initial complex formed between Ta(NH2)Cl4 and NH3 in the gas phase before protolytic cleavage to Ta(NH2)2Cl3 and HCl, singlet
functional: r2SCAN-D4//ωB97X-D3(BJ)
remark: not checked against measurements
enthalpy at 298 K relative to the separated reactants: -91.7 kJ/mol

zincblende cadmium telluride, vacant tellurium site adjacent to an interstitial hydrogen atom, charge +1, C2v symmetry, local vibrational mode: the 3rd highest of 3, a bend or wag of H across its bonds to Cd and Cd
functional: r²SCAN
share of the mode's kinetic energy (on the defect's H): 1
angle of the motion from a ⟨110⟩ direction (for the defect's H): 0 degrees

otherwise clean GaSb(110) surface, reaction AsH2* + H* → AsH* + H2(g) (elimination from an adsorbed fragment; the group's H leaves with the other site's H) at two bonded surface atoms (Ga-AsH2 and Sb-H), 1.58 nm² cell
functional: transition-state theory on r2SCAN+rVV10
remark: not checked against measurements
log10 of the rate constant of crossing the barrier in s⁻¹ (400 °C): 2.1
log10 of the rate constant of crossing the barrier in s⁻¹ (550 °C): 3.9
log10 of the rate constant of crossing the barrier in s⁻¹ (700 °C): 5.2

gaseous Co(CO)(NO)(OH2), name: aqua(carbonyl)(nitrosyl)cobalt
functional: binary-encounter-Bethe (BEB) theory on Hartree-Fock orbitals with an ωB97M-V threshold
remark: not checked against measurements; its ionization threshold is unsure; Hartree-Fock's electronic state differs from DFT's, so it's rougher; spin-contaminated
total electron-impact ionization cross section at 8 eV: 0.0474 Å²